DFT results

crystal	symmetry	system	theory	remark	work function [eV]	expt.
(111)-oriented W surface	-	14.6 Å thick film	PBEsol	-	4.27	work function = 4.38 eV (single crystal, (111) face, Richardson plot slope, thermionic emission)
(100)-oriented Al5Ni2CoRh2 surface	C2/m	11.7 Å thick film	PW91	-	4.08	-
AuCu5	-	(001) film, about 13 Å thick ({111} on the underlying cubic axes)	PBEsol	-	4.54	-
(10-10)-oriented hcp Ag surface	-	9.9 Å thick film	revPBE	-	4.23	Ag (fcc, Fm-3m): work function = 4.3 eV
(10-10)-oriented CoRh surface	R-3m	3.8 Å thick film	PBE	-	4.71	-
Sr2AuC	-	(001) film, about 10 Å thick	PBE+D3(BJ)	-	2.86	-
PtNiGeSi	Pmc21	(010) surface, 11.8 Å film	PW91	-	4.71	-
Mn3Ni6InGa2	P-3m1	(10-10) surface, 10.8 Å film	PBE	-	4.29	-
(001)-oriented VTiSi4 surface	P2/c	8.1 Å thick film	rev-vdW-DF2	-	4.46	-
(100)-oriented MoPt2-type Ni2V surface	-	6.2 Å thick film	rev-vdW-DF2	-	4.65	-
WNi	P4/mmm	(110) surface, 5.6 Å film	PBEsol	-	4.46	-
Pt3Cd	Pm-3m	(111) surface, 6.9 Å film	PBEsol	-	5.13	-
hcp La	P63/mmc	(0001) surface, 12.1 Å film	PBE	-	3.21	La (α, hexagonal, P63/mmc): work function = 3.5 eV
TaTe2	R-3m	isolated sheet, 2L	LDA	-	4.70	-
(0001)-oriented δ-Ni2Al3 surface	-	19.6 Å thick film	PBE+D2	-	4.24	-
(100)-oriented CrWSi4 surface	C2/m	11.5 Å thick film	r2SCAN	doubtful	4.44	-
(110)-oriented CsCl-type MnNi surface	-	4.1 Å thick film	r2SCAN	-	4.33	-
SnAu	-	thin (10-10)-oriented layer, ~8 Å thick, outermost Sn replaced by Pd	PBE	-	5.05	-
(001)-oriented η-Sn4Au surface	Ccce	9.8 Å thick film	PBEsol	-	4.40	-
(110)-oriented delta′-Ti2N surface	I41/amd	10.2 Å thick film	PBEsol	-	3.31	-
Al2NiCo	-	thin (110)-oriented layer, ~10 Å thick, outermost Al replaced by Mn	PBE	-	4.75	-
MoPAs	Cmc21	(110) surface, 12.4 Å film	LDA	-	5.22	-
(11-20)-oriented Cu2AgCo surface	P-6m2	6.5 Å thick film	PBEsol	-	4.48	-
AlCuPBr	R3m	isolated sheet, 2L	rev-vdW-DF2	doubtful	4.66	-